DFT results

With r²SCAN, we obtain for the recoil ejection of O from the surface of α-cristobalite SiO2(101) with 4.9 single silanols per nm² (momentum imparted along the outward normal to O lying 1.50 Å below the uppermost atom and held to the surface by 2 O-Si bonds, 1.63 nm² surface cell at 0 K) a mean length of its O-Si bonds to the surface (before the kick) of 1.62 Å, a Bader partial charge on the recoil oxygen atom before it is kicked of -1.61 e and an average Bader charge on the bonded Si neighbours prior to recoil of 3.24 e.